Formula	Symmetry	System	Method	Result
ScGaN2	P3m1	(11-20) surface, 8.5 Å film	PBE	mean distance to the closest neighbouring atom 1.963 Å; height difference between the highest and lowest nuclei in the film 6.970 Å; minimum atomic pair distance r_min 1.871 Å
PdTaNbS6	Cm	sheet, 2 layers	PBE	vacuum work function 5.7 eV